Simulation summary

Task: estimate the PBE0 result for a defect pair of Ba on the Hf site and an interstitial Li atom in monoclinic hafnium oxide (remark: the host may rearrange around Ba_Hf–Li_i(+1)).
Answer: metastable ε(+1/0) − Ev 1.82 eV

Task: estimate the DFT-r2SCAN result for CePdIn₄(010) surface [Cmcm] (terminated by a half layer of In, with In beneath).
Answer: mean surface energy γ 0.88 J/m^2 and tensile surface stress averaged over both faces and all in-plane directions 0.9 N/m

Q: What does DFT-r2SCAN give for a random mixed crystal of CaIr₀.₇₅Pt₀.₂₅O₃ [Cmcm]?
A: The energy of mixing is 1.2 meV atom⁻¹, the solid-solution interaction parameter W is 0.033 eV per shared site, the mass per unit volume is 8.23 g/cm3 and the relative volume deviation from Vegard's law is 0.1 %.

Q: What does DFT-r2SCAN give for a neutral vacant Au site in A15 Zr₃Au (Au-rich chemical potentials)?
A: The formation enthalpy is 4.41 eV.

In the lab, the (10-14) surface of CaCO3 (R-3c) shows a surface energy of 0.23 J/m² (calcite, single crystal, (10-14) face, cleavage).
Task: estimate the DFT-r2SCAN result for calcite calcium carbonate(10-14) surface (O-terminated, with CaCO beneath).
Answer: γ_surf 0.53 J/m^2

Task: estimate the DD-RSH-CAM result for interstitial F in iridium trifluoride [R-3c].
Answer: ε(+1/0) − Ev 0.21 eV, donor ionization energy (+1/0) 4.73 eV, acceptor ionization energy (0/-1) 2.25 eV and Ec − ε(0/-1) 2.69 eV

Task: estimate the r2SCAN+rVV10 result for the (11-2) surface of La6P2Te3S [C2/m] (ending in 3 La over P2Te3S).
Answer: electron work function 2.72 eV

Task: estimate the DFT-r2SCAN result for CsUVO₆(021) surface [P2₁/c] (terminated by O (out of CsUV₂O₉), with CsUV₂O₈ (out of CsUV₂O₉) and O beneath).
Answer: γ_surf 0.54 J/m^2